| Crystal | Symmetry | System | Functional | Remark | Isotropic ⁷³Ge hyperfine constant [MHz] | ⁷³Ge axial hyperfine parameter b (defined by A∥ = a + 2b) [MHz] |
|---|---|---|---|---|---|---|
| diamond-cubic germanium | Fd-3m, #227 | Cd on a lattice site (Cd_Ge), at the measured lattice, charge -1, spin 1/2, about Cs symmetry, nucleus: Ge with 3 Ge at 2.41 to 2.45 Å and 1 Cd at 2.52 Å, 4.12 Å from the atom with the most spin, mean of 2 alike | r2SCAN on HSE06 geometries | probably depends on the cell's size; sensitive to the k-mesh; the isotropic part lacks core polarization | -5.90 | -2.22 |
| zinc-blende SiGe | F-43m | Ag on Si's site, an ordered alloy, charge -1, spin 1, about C3v symmetry, nucleus: Ge with 4 Si at 2.40 to 2.41 Å, 6.05 Å from the atom with the most spin, mean of 6 alike | r2SCAN on HSE06 geometries | the ground state is unsure; the isotropic part lacks core polarization | -5.90 | -0.98 |
| rutile GeO2 | P42/mnm | Ni on Ge's site, charge -1, spin 1/2, about D2h symmetry, nucleus: Ge with 6 O at 1.85 to 1.92 Å, 2.84 Å from the atom with the most spin, mean of 2 alike | DD-PBE0 on HSE06 geometries | the isotropic part lacks core polarization | -0.51 | -0.13 |